Crystal  Space group  Case  Functional  Peak power factor with electrons at 600 K for 10 fs [μW/(cm K²)]  Peak power factor with holes at 600 K for 10 fs [μW/(cm K²)]
CdUO₄ (cadmium uranate)  Cmmm  temperature: 600, doping: 20  a relaxation time of 10 fs in r²SCAN with spin-orbit coupling  10.6  22.3
NbRbBr₆  I-4  temperature: 600, doping: 21  a relaxation time of 10 fs in r²SCAN with spin-orbit coupling  24.0  24.1